Computed values

Hf2ZrN2(11-20) surface (R3m, #160), 8.0 Å thin film / HSE12s / work function Φ 3.43 eV
ScBiSb2S6 (Cm) / rev-vdW-DF2 / atomic volume 23.2 Å³/atom
GaAlP2 (C2), neutral Al vacancy (site 1 of 4), 32-atom cell, from the pure elements / r2SCAN+D3(BJ) / ΔEf 5.35 eV
W4STe7 (P1), Mo substituting for W (site 1 of 4), 1 in 8 / HSE06 (remark: doubtful: it includes the strain energy of another functional's geometry) / energy of substitution -0.56 eV
WMo3Ge5Si3 (P4mm, #99), neutral vacancy on the tungsten sublattice, 48-atom supercell, elemental reference states / r2SCAN+SOC (remark: doubtful: it includes the strain energy of another functional's geometry) / ΔEf 2.84 eV
TiCu2 (Cmcm, #63) / HSE06 / average DOS within approximately ±0.4 eV of the Fermi level 0.291 states/eV per atom
Cu4MoWSe8 (I-4m2, #119) / LDA / atomic volume 22.3 Å³/atom
AuZn4Ga(110) surface (P4/mmm, #123), 7.3 Å thin film / r²SCAN / work function Φ 4.43 eV
LaAsO4 (I4_1/a, #88), germanium on the arsenic site, 1-in-4 replacement / BLYP / net spin magnetisation per cell 1 μ_B / maximum atom-resolved spin moment 0.166 μ_B
BaCeN2(11-20) surface (P6_3/mmc, #194), 3.6 Å thin film / HSE06 / E_vac − E_VBM 2.22 eV
CrB-type MnB(001) surface, 4.4 Å thin film / LDA / average DOS within approximately ±0.2 eV of the Fermi level 0.526 states/eV per atom / near-EF spin polarization -31.64 % / maximum atom-resolved spin moment 3.021 μ_B
La2PdAl6, (10-10) film, about 10 Å thick (on the ordered crystal's own axes), with Ga for the outermost Al / PBEsol / calculated electronic band gap 0.00 eV
SrCaIn2Al2Te4Se4 (P2, #3) / r²SCAN / atomic volume 31.6 Å³/atom
HfZrCS (P-3m1), neutral C interstitial, 32-atom cell, from the pure elements / rev-vdW-DF2 (remark: doubtful: it includes the strain energy of another functional's geometry) / ΔEf 2.84 eV
LaZnSi(11-20) surface (P-6m2, #187), 23.0 Å thin film / r2SCAN+SOC / γ_surf 1.37 J/m^2
ScAuIn (P-6m2) / MACE-MPA-0 (machine-learned potential) / atomic volume 21.0 Å³/atom
SrInAlGe2 (P3m1, #156) / r²SCAN / average DOS within approximately ±0.2 eV of the Fermi level 0.073 states/eV per atom
Al3PSb2 (P3m1, #156), neutral vacancy on the aluminum sublattice (site 3 of 6), supercell size: 36 atoms / r2SCAN+rVV10 / maximum atom-resolved spin moment 0.376 μ_B
Co4ZnSi3 (R3), neutral Si vacancy, 32-atom cell, from the pure elements / PET-OMat-S (machine-learned potential) / ΔEf 3.13 eV
TaCo6Al5(010) surface (Cmmm, #65), 6.1 Å thin film / PBEsol / average DOS within approximately ±0.2 eV of the Fermi level 0.893 states/eV per atom / maximum atom-resolved spin moment 0.000 μ_B
CoAu3Al6 (P3m1, #156) / BEEF-vdW (remark: doubtful: it includes the strain energy of another functional's geometry) / enthalpy of formation -0.31 eV per atom
Ba2Cu3O5 (Immm), (010) surface, 3.9 Å film / HISS (remark: doubtful) / work function Φ 2.71 eV
AlNi6Cu (P4/mmm) / HSE06 / calculated electronic band gap 0.00 eV
Ba6PtAu2Zn (R3, #146) / r2SCAN+SOC / average DOS within approximately ±0.4 eV of the Fermi level 0.787 states/eV per atom